Calculations on Al1 Mn5 V4 (space group P4/m) with r2SCAN yield a magnetic moment of 0.42 μB/atom. With r2SCAN, we obtain for Al1 Ir2 Ti1 (space group I4/mmm) (remark: the magnetic order is undecided) a magnetic moment of 0.20 μB/atom. Calculations on Mg1 Pd1 Sn1 (space group F$\bar{4}$3m) with r2SCAN yield a magnetic moment of 0.00 μB/atom. Calculations on ScInSe3 (space group Cmc21) with rev-vdW-DF2 yield a magnetic moment of 0.00 μB/atom. Calculations on Mo5O12 (space group P213) with r2SCAN+U yield a magnetic moment of 0.00 μB/atom. With r2SCANh, we obtain for Ag1 Ca7 O16 Zn8 (space group Pmn2$_{1}$) (remark: the magnetic order is undecided) a magnetic moment of 0.03 μB/atom. With r2SCAN, we obtain for C7 Sc4 Ta3 (space group R$\bar{3}$m) a magnetic moment of 0.00 μB/atom. With HSE06, we obtain for Ag1 I4 Lu1 (space group P2/c) a magnetic moment of 0.00 μB/atom. Calculations on Ba7 K8 Nb8 S32 Te1 (space group P1) with r2SCAN yield a magnetic moment of 0.00 μB/atom. Calculations on Ga2 Ni6 O9 (space group R$\bar{3}$) with r2SCAN+U yield a magnetic moment of 0.00 μB/atom. With r2SCAN, we obtain for W2CoGe (space group P4/nmm) a magnetic moment of 0.00 μB/atom. Calculations on Ca6 Mg21 Si2 (space group R3m) with r2SCAN yield a magnetic moment of 0.00 μB/atom.